Q: What does r2SCAN give for strontium arsenide (Pnma)?
A: The net moment is 0.00 μB per atom.

Task: estimate the r2SCAN+rVV10 result for As₄GaInMn₃ (P3m1).
Answer: net moment 0.00 μB per atom